According to HSE12s, orthorhombic Ag2BiSbSe4(110) surface in Imma, no. 74 (11.4 Å thick) has an electron affinity of 3.68 eV. At the PBE0 level, N at the O position (NO) (site 4 of 4) in monoclinic BaRuO4 in P2_1/c, no. 14 (1 out of 16) shows a calculated largest gap near EF of 2.544 eV, a calculated gap between the highest occupied and lowest unoccupied levels of 2.544 eV, a total magnetization of the cell of 7 Bohr magnetons and a maximum local spin moment of 0.945 Bohr magnetons. At the DFT (r2SCAN) level, MgHg3SeTe3 in P1 shows a mass density of 6.721 g/cm3, a ⟨dNN⟩ of 2.747 Å and a mean interatomic distance between mercury and its 4 nearest neighbouring atoms of 2.803 Å. According to hybrid DFT (HSE06), the (111) surface of Rb2OsF6 in Fm-3m (14.9 Å film) has an E_vac − E_VBM of 5.25 eV. At the DFT (r2SCAN) level, tetragonal Zr4RuRh(101) surface in P4/mmm, no. 123 (15.6 Å thick) shows a mean density of states in a window of roughly ±0.2 eV centred on EF of 0.821 states/eV per atom. At the DFT-PBEsol level, W at the Mo position (WMo) in hexagonal TiMoAlN in P6_3mc, no. 186 (1 out of 8) shows a mean density of states in a window of roughly ±0.4 eV centred on EF of 0.578 states/eV per atom. According to r2SCAN+rVV10, orthorhombic BaIrP in Cmce, no. 64 has a ΔHf of -1.09 eV atom⁻¹. According to rMGGAC, the (100) surface of Mg2Ru2P in P4/mbm (12.0 Å film) has a mean density of states in a window of roughly ±0.2 eV centred on EF of 0.356 states/eV per atom. At the hybrid DFT (HSE06) level, a neutral O interstitial (O_i) in orthorhombic WMo3Se6Te2 in Imm2, no. 44 (24-atom supercell, elemental reference states) (remark: doubtful: it includes the strain energy of another functional's geometry) shows an energy of formation of 1.33 eV. According to hybrid DFT (HSE06), InGa4ScN6 in Pmm2 has a mass density of 5.791 g/cm3, a ⟨dNN⟩ of 1.974 Å, a unit-cell parameter a of 3.272 Å, a cell parameter along the b axis of 9.863 Å, a length of lattice vector c of 4.644 Å and a mean interatomic distance between gallium and its 4 nearest neighbouring atoms of 1.962 Å. At the HISS level, trigonal Zn4SSe3(11-20) surface in P3m1, no. 156 (3.9 Å thick) shows an electron affinity of 2.82 eV. At the PET-MAD-S 1.6+D3(BJ) (machine-learned potential) level, trigonal CsNaLi4Bi2 in P3m1, no. 156 shows a G_Hill of 11.17 GPa, an aggregate Young's modulus Y (VRH) of 27.46 GPa, an elastic tensor component C11 of 50.86 GPa, an elastic tensor component C12 of 7.12 GPa, an elastic tensor component C13 of 2.76 GPa and an elastic tensor component C33 of 30.69 GPa.